Computed values

- C11H14N2O4 (P-1, triclinic): r²SCAN+rVV10 electron effective mass along an axis tilted 18 degrees from [10−1] 25 m_0, effective electron mass at 28° to the b* axis 47 m_0
- Li4FeH6 (Im-3m, cubic): r2SCAN meta-GGA Fe 3d orbital occupancy per atom 7.3, barycentre of the filled part of the Fe 3d band referenced to the valence band edge Ev -0.60 eV, H 1s orbital occupancy per atom 1.4, barycentre of the filled part of the H 1s band referenced to the valence band edge Ev -3.54 eV
- Y3AlTiS7 (P63, hexagonal): r2SCAN meta-GGA E_form -2.02 eV/atom
- MnCoP2 (Pmc21, orthorhombic): r2SCAN meta-GGA rigidity modulus 127 GPa, modulus of elasticity 302 GPa, lateral contraction ratio ν 0.19, mass per unit volume 6.25 g/cm3, bulk modulus 162 GPa, universal anisotropy factor AU 0.17
- TlMn(SO4)2 (P-1, triclinic): r²SCAN+U effective hole mass 8° away from the [1−10] direction 3.4 m_0, effective hole mass 7° away from the [110] direction 7.7 m_0, hole effective mass at 6° from the normal to the ab plane 15 m_0
- LaPd (Cmcm, orthorhombic): r2SCAN meta-GGA optical absorption per unit volume of a small spherical particle in water between 400 and 700 nm 19 μm²/μm³, optical absorption per unit volume of a small spherical particle in water between 700 and 1350 nm 7.8 μm²/μm³
- Mg4NiCu (P4/mcc, tetragonal): r2SCAN meta-GGA incompressibility 63 GPa
- CsMgPO4 (P21/c): r2SCAN meta-GGA me* (DOS) 0.46 m_0, conduction-band effective DOS at room temperature 7.9e+18 cm⁻³, E_CB2 − E_CB1 1.24 eV, hole effective mass mh* 8.0 m_0, density of states effective mass of holes 8.9 m_0, effective DOS Nv (T = 300 K) 6.7e+20 cm⁻³
- ZrIr3Al2 (P4/mmm): r2SCAN meta-GGA ⟨V_Bader⟩(Zr) 12.4 Å3, ⟨V_Bader⟩(Ir) 22.6 Å3, ⟨V_Bader⟩(Al) 4.3 Å3
- BaNpTiO6 (P-31c, trigonal): r2SCAN meta-GGA valence-band separation Ev1 − Ev2 within the VBM spin channel 0.00 eV, energy separation between the spin-up and spin-down valence-band maxima 0.76 eV
- TiV2Cl6 (C2/m, monoclinic): r²SCAN+U+rVV10 shifted to the HSE06 gap absorption threshold for vertical transitions at α = 1 μm⁻¹ 2.86 eV, computed offset of the absorption onset above the band gap 0.12 eV, absorption threshold for vertical transitions at α = 10 μm⁻¹ 2.88 eV, α at 589 nm (direct transitions only) 0.00 per μm, ideal solar conversion efficiency of a 0.5 micron thick PV cell without phonon-assisted absorption 4.2 %
- Rh2ZnAl (Pmma, orthorhombic): r2SCAN meta-GGA bare plasma frequency ωpl 5.58 eV, √⟨v_F²⟩ 7.63 ×10⁵ m/s, electrical resistivity times electron MFP 12.4 ×10⁻¹⁶ Ω m², smallest intraband plasma frequency 5.24 eV, max. plasma freq. 5.85 eV, resistivity–mean free path product along the best axis 11.0 ×10⁻¹⁶ Ω m²
- ScRuCuIn (Pmmm): r2SCAN meta-GGA Sc 3d orbital occupancy per atom 1.8, scandium 3d band centre (filled states only, Fermi level at zero) -2.48 eV, Ru 4d orbital occupancy per atom 7.6, ruthenium 4d band centre (filled states only, Fermi level at zero) -2.21 eV, Cu 3d orbital occupancy per atom 9.7, copper 3d band centre (filled states only, Fermi level at zero) -3.49 eV
- Ag3VSeS3 (R3m): r²SCAN+rVV10 rigidity modulus 8.7 GPa, modulus of elasticity 23.6 GPa, lateral contraction ratio ν 0.35, mass per unit volume 4.32 g/cm3, bulk modulus 25.7 GPa, universal anisotropy factor AU 2.5
- Ca2MgPd4As3 (P-4m2, tetragonal): r2SCAN meta-GGA ε1 at 633 nm -4.3, ε″(633 nm) 9.0
- TlMgAuSe2 (P2/c, monoclinic): r²SCAN+rVV10 me* (DOS) 0.63 m_0, conduction-band effective DOS at room temperature 1.2e+19 cm⁻³, E_CB2 − E_CB1 0.23 eV, hole effective mass mh* 0.72 m_0, density of states effective mass of holes 1.2 m_0, effective DOS Nv (T = 300 K) 3.2e+19 cm⁻³